InAl(BO3)2 (R-3) / r²SCAN / bulk modulus B_0 199 GPa
LiAlTe2 (I-42d) / r²SCAN / bulk modulus B_0 30 GPa